First-principles data

AlB$_3$P$_4$ (P$\bar{4}$3m), +3% uniaxial strain along [111] by MACE-MPA-0 (machine-learned potential) => energy relative to the unstrained structure 6.670 meV per atom, uniaxial stress (tension positive) 5.290 GPa
Zn$_3$CdS$_4$ (P3m1) by PET-OMAD-S (machine-learned potential) => K$_0$ 70 GPa
BiSbSeTe2, sheet, +4.5% uniaxial strain in its plane, at right angles to a shortest lattice vector by PBE+D3(BJ) => hole effective mass m$_h$* harmonically averaged over directions 0.397 m0, energy relative to the unstrained structure 11.37 meV per atom, σ$_{2D}$ (uniaxial, tensile positive) 2.634 N/m
Ni$_2$Lu$_4$C$_5$ (Pmm2) by PBE => volume per atom 13.2 A^3/atom
cupric oxide (P4$_2$/mmc), +3% biaxial strain in the (001) plane by vdW-DF-cx => density of states within about 0.2 eV of the Fermi energy 0.527 states/eV per atom, average band velocity magnitude at E$_F$ 3.155 10⁵ m/s, energy relative to the unstrained structure 10.26 meV per atom, average in-plane stress (σ$_{xx}$ + σ$_{yy}$)/2 (tensile > 0) 5.237 GPa
Co2NiIn (I4/mmm), +1.2% biaxial strain in the (001) plane by PET-OMat-S (machine-learned potential) => volume per atom 13.2 A^3/atom
GaIn$_2$Li$_4$As (R$\bar{3}$m) by PBEsol => volume per atom 17.2 A^3/atom
Hg$_2$Cd$_2$SeTe$_3$ (R3m), +1.5% biaxial strain in the (0001) plane by Stillinger-Weber (force field) => volume per atom 32.9 A^3/atom